Calculated properties

Q: What does r2SCAN meta-GGA give for Ag2CuSbTe4 in #121?
A: The frequency of the lowest Γ-point optical mode (negative values denote imaginary frequencies) is 36.93 cm-1, the average lattice thermal conductivity at 300 K is 1.568 W m⁻¹ K⁻¹, the basal-plane (⊥ c) lattice thermal conductivity at T = 300 K is 1.653 W m⁻¹ K⁻¹, the phonon thermal conductivity along the c-axis at 300 K is 1.397 W m⁻¹ K⁻¹ and the average lattice thermal conductivity of the isotopically pure crystal at 300 K is 1.575 W m⁻¹ K⁻¹.

Q: What does CHGNet 0.3.0 (machine-learned potential) give for intermetallic SrAg5 in #191 (under biaxial strain of -3% in the (11-20) plane)?
A: The strain energy is 9.777 meV atom⁻¹ and the average in-plane stress (σ_xx + σ_yy)/2 (tensile > 0) is -2.461 GPa.

Q: What does DFT (PBEsol) give for MgZn4S3Se2 in #160 (remark: without LO-TO splitting)?
A: The highest Γ-point phonon frequency is 381 cm-1.

Task: estimate the ωB97X result for BaAs2Bi in #12.
Answer: calculated min. direct gap 4.560 eV

Q: What does M06 give for ordered ZnS0.8Te0.2 in #160 (under 1.5 GPa)?
A: The calculated min. direct gap is 1.708 eV.

Q: What does r2SCAN meta-GGA give for Al3As2Sb in #156 (under 1 GPa)?
A: The cell volume per atom is 24.6 Å³/atom.

Q: What does DFT (PBEsol) give for sodium hexafluorostannate in #162?
A: The calculated min. direct gap is 5.287 eV.

Q: What does DFT (PBEsol) give for Cd4SSeTe2 in #111 ([001]–[100] shear strain: +6.75%)?
A: The strain energy is 8.561 meV atom⁻¹ and the shearing stress is 1.358 GPa.

Q: What does PET-OMAD-S (machine-learned potential) give for Ta2RuRh in Fm-3m?
A: The heat of formation is -0.28 eV per atom.

Task: estimate the DFT (PBEsol) result for tungsten dinitride in #227 (under biaxial strain of +2.4% in the (001) plane).
Answer: frequency of the lowest Γ-point optical mode (negative values denote imaginary frequencies) 105.6 cm-1, average lattice thermal conductivity at 300 K 6.799 W m⁻¹ K⁻¹, basal-plane (⊥ c) lattice thermal conductivity at T = 300 K 7.162 W m⁻¹ K⁻¹, phonon thermal conductivity along the c-axis at 300 K 6.072 W m⁻¹ K⁻¹ and average lattice thermal conductivity of the isotopically pure crystal at 300 K 6.812 W m⁻¹ K⁻¹

Task: estimate the r2SCAN meta-GGA result for intermetallic CaLi2 in #227 (cell parameters taken from CaAl2).
Answer: DOS within ~0.2 eV of E_F 0.740 states/eV per atom, polarization-averaged intraband plasma energy 4.971 eV and ρ_0λ averaged over transport directions 10.84 10⁻¹⁶ Ω m²

Q: What does mBEEF give for LT-TiPtGe ((001) in-plane biaxial strain of +1.6%, no out-of-plane cell relaxation)?
A: The strain energy is 9.677 meV atom⁻¹ and the average in-plane stress (σ_xx + σ_yy)/2 (tensile > 0) is 5.684 GPa.